Simulation summary

Calculations on strontium calcium nitride (SrCa2N2) (space group P-3m1) with EV93 yield a CBM effective mass of 0.29 m_e. Calculations on Zn2SiO4 (space group I-42m) with AM05 yield a CBM effective mass of 0.35 m_e. Calculations on cesium rubidium zinc sulfide (CsRbZnS) (space group F-43m) with PBEsol yield a CBM effective mass of 0.33 m_e. Calculations on beryllium magnesium selenide (BeMg3Se4) (space group I-42m) with PBEsol yield a CBM effective mass of 0.19 m_e. With r2SCAN+SOC, we obtain for Al5N2PAs2 (space group Cm) (remark: doubtful) a CBM effective mass of 0.38 m_e. With optB88-vdW, we obtain for HfNF (space group R-3m) a CBM effective mass of 0.99 m_e. Calculations on Mg2Sb2O7 (space group C2/m) with HSE06 yield a CBM effective mass of 0.37 m_e. Calculations on potassium sodium calcium hydride (KNa2CaH5) (space group Immm) with PBEsol yield a CBM effective mass of 0.64 m_e.